Calculated properties

We ran HSE06 on r2SCAN geometries on substitutional Co on the Si site at the 90° Shockley partial dislocation in Si in No. 227 (Burgers vector 1/6⟨112⟩, line along ⟨110⟩, glide plane (111), core structure: glide set, with the double-period reconstruction, one defect per 15.4 Å of line) (remark: the same calculation in r2SCAN missed its lab check) and found that its segregation energy to the dislocation with E_F at VBM + 0.09 eV, sign chosen so that positive means attraction is 0.93 eV and its segregation energy to the dislocation with E_F at VBM + 0.97 eV, sign chosen so that positive means attraction is 0.70 eV.

When substitutional B on the Ga site at the Ga core of a Lomer dislocation in GaAs in No. 216 (Burgers vector 1/2⟨110⟩, line along ⟨110⟩, glide plane (001), core structure: 5/7 ring, one defect per 16.0 Å of line) is calculated with HSE06 on r2SCAN geometries (remark: the same calculation in r2SCAN missed its lab check in Si; the crystal between the cell's cores is strongly sheared), the dislocation binding energy of the defect with charge 0, positive if attractive is 1.13 eV.

We ran r2SCAN on Ga_P at the P core of the 30° Shockley partial dislocation in InP in No. 216 (Burgers vector 1/6⟨112⟩, line along ⟨110⟩, glide plane (111), core structure: glide set, with its core atoms paired along the line, one defect per 16.7 Å of line) (remark: this method missed its lab check in Si) and found that its segregation energy to the dislocation with E_F at VBM + 0.49 eV, sign chosen so that positive means attraction is 1.30 eV and its segregation energy to the dislocation with E_F at VBM + 0.99 eV, sign chosen so that positive means attraction is 1.20 eV.

We ran r2SCAN on interstitial fluorine at the basal 90° Shockley partial with an silicon core in SiC in No. 186 (4H polytype, Burgers vector 1/3⟨1-100⟩, line along ⟨11-20⟩, glide plane (0001), core structure: glide set, with the double-period reconstruction, one defect per 12.3 Å of line) (remark: this method missed its lab check in Si) and found that its defect–dislocation interaction energy at E_F = E_g/2 above the VBM, attraction counted as positive, charge +1 at the core and -1 in bulk is 2.59 eV, its dislocation binding energy of the defect with charge +1, positive if attractive is 4.16 eV and its dislocation binding energy of the defect with charge -1, positive if attractive is 1.83 eV.